indium phosphide, Zr atom occupying an In lattice site, charge state +1, free-carrier scattering neglected, defect concentration 1 × 10²⁰ cm⁻³
functional: HSE06 (partly with r2SCAN force constants) + T-matrix and Boltzmann transport
remark: the same calculation in r2SCAN missed its lab check on dopants that give free carriers; the defect's scattering is probably a little low
lattice contribution to the thermal conductivity at 200 K: 45.7 W/mK
lattice contribution to the thermal conductivity at 400 K: 26.1 W/mK
lattice contribution to the thermal conductivity at 600 K: 18.1 W/mK

β-silicon carbide, Rh atom occupying a C lattice site, charge state +1, free-carrier scattering neglected, defect concentration 1 × 10²⁰ cm⁻³
functional: r2SCAN + T-matrix and Boltzmann transport
remark: this method missed its lab check on dopants that give free carriers; the defect's scattering is probably a little low; may not be converged in the phonon mesh
lattice contribution to the thermal conductivity at 200 K: 260 W/mK
lattice contribution to the thermal conductivity at 400 K: 169 W/mK
lattice contribution to the thermal conductivity at 600 K: 126 W/mK

indium gallium zinc oxide in R3m, No. 160, Sb atom occupying a Zn lattice site, orientationally averaged, ordered configuration, 1×10²⁰ cm⁻³ defects in the +1 charge state, without scattering by free carriers
functional: HSE06 (partly with r2SCAN force constants) + T-matrix and Boltzmann transport
remark: the same calculation in r2SCAN missed its lab check on dopants that give free carriers; the defect's scattering is probably a little low; the real, disordered material conducts heat much less well
lattice contribution to the thermal conductivity at 200 K: 18.0 W/mK
lattice contribution to the thermal conductivity at 400 K: 10.0 W/mK
lattice contribution to the thermal conductivity at 600 K: 7.17 W/mK

gallium nitride, F atom occupying a N lattice site, direction-averaged, q = +2, n_def = 1e20 cm⁻³, carrier-phonon scattering not included
functional: HSE06 (partly with r2SCAN force constants) + T-matrix and Boltzmann transport
remark: the same calculation in r2SCAN missed its lab check on dopants that give free carriers; the defect's scattering is probably a little low
lattice contribution to the thermal conductivity at 200 K: 182 W/mK
lattice contribution to the thermal conductivity at 400 K: 90.0 W/mK
lattice contribution to the thermal conductivity at 600 K: 63.0 W/mK

carbon in Fd3̄m, No. 227, substitutional Pd, charge state -1, 3 unpaired electrons, free-carrier scattering neglected, defect concentration 1 × 10²⁰ cm⁻³
functional: HSE06 (partly with r2SCAN force constants) + T-matrix and Boltzmann transport
remark: the same calculation in r2SCAN missed its lab check on dopants that give free carriers; leaves out scattering by the defect's spin or reorientation; from a small supercell, whose images affect the defect strongly
lattice contribution to the thermal conductivity at 200 K: 743 W/mK
lattice contribution to the thermal conductivity at 400 K: 507 W/mK
lattice contribution to the thermal conductivity at 600 K: 451 W/mK

c-boron nitride, Y atom occupying a B lattice site, uncharged defects, concentration 1×10^20 cm^-3
functional: PBEsol (partly with r2SCAN force constants) + T-matrix and Boltzmann transport
remark: the same calculation in r2SCAN missed its lab check; from a small supercell, whose images affect the defect strongly
lattice contribution to the thermal conductivity at 200 K: 335 W/mK
lattice contribution to the thermal conductivity at 400 K: 265 W/mK
lattice contribution to the thermal conductivity at 600 K: 235 W/mK

sapphire (alumina), Y atom occupying an Al lattice site, defect charge q = 0, n_def = 1 × 10^20 cm^-3, orientation-averaged
functional: PBEsol (partly with r2SCAN force constants) + T-matrix and Boltzmann transport
remark: the same calculation in r2SCAN missed its lab check
lattice contribution to the thermal conductivity at 200 K: 42.0 W/mK
lattice contribution to the thermal conductivity at 400 K: 19.7 W/mK
lattice contribution to the thermal conductivity at 600 K: 13.5 W/mK

gallium arsenide, Bi atom occupying an As lattice site, uncharged defects, concentration 1×10^20 cm^-3
functional: HSE06 (partly with r2SCAN force constants) + T-matrix and Boltzmann transport
remark: the same calculation in r2SCAN missed its lab check
lattice contribution to the thermal conductivity at 200 K: 35.4 W/mK
lattice contribution to the thermal conductivity at 400 K: 20.2 W/mK
lattice contribution to the thermal conductivity at 600 K: 14.1 W/mK

β-silicon nitride, As atom occupying a Si lattice site, direction-averaged, q = +1, n_def = 1e20 cm⁻³, carrier-phonon scattering not included
functional: HSE06 (partly with r2SCAN force constants) + T-matrix and Boltzmann transport
remark: the same calculation in r2SCAN missed its lab check on dopants that give free carriers; the defect's scattering is probably a little low; this method makes the pure crystal's conductivity far too high
lattice contribution to the thermal conductivity at 200 K: 171 W/mK
lattice contribution to the thermal conductivity at 400 K: 88.1 W/mK
lattice contribution to the thermal conductivity at 600 K: 60.2 W/mK

beta-gallium oxide, Na atom occupying a Ga lattice site, Ga_oct site, charge state -2, n_def = 1 × 10²⁰ cm⁻³, scattering by free carriers not included, isotropic average
functional: PBEsol (partly with r2SCAN force constants) + T-matrix and Boltzmann transport
remark: the same calculation in r2SCAN missed its lab check on dopants that give free carriers; the defect's scattering is probably a little low
lattice contribution to the thermal conductivity at 200 K: 23.3 W/mK
lattice contribution to the thermal conductivity at 400 K: 11.1 W/mK
lattice contribution to the thermal conductivity at 600 K: 7.40 W/mK

wurtzite AlN in P63mc, interstitial Ni, charge +2, 2 unpaired electrons, no free-carrier scattering, 1e20 defects/cm³, averaged over directions
functional: PBEsol (partly with r2SCAN force constants) + T-matrix and Boltzmann transport
remark: the same calculation in r2SCAN missed its lab check on dopants that give free carriers; the defect's scattering is probably a little low; leaves out scattering by the defect's spin or reorientation
lattice contribution to the thermal conductivity at 200 K: 200 W/mK
lattice contribution to the thermal conductivity at 400 K: 108 W/mK
lattice contribution to the thermal conductivity at 600 K: 77.0 W/mK